1. monoclinic La2Mn2CGe2(010) surface in No. 12, 4.1 Å thin film: hybrid DFT (HSE06) (remark: doubtful: it includes the strain energy of another functional's geometry) surface energy 0.69 J m⁻²
2. fergusonite LuNbO4(010) surface, 5.4 Å thin film: DFT (r2SCAN) surface energy 1.33 J m⁻²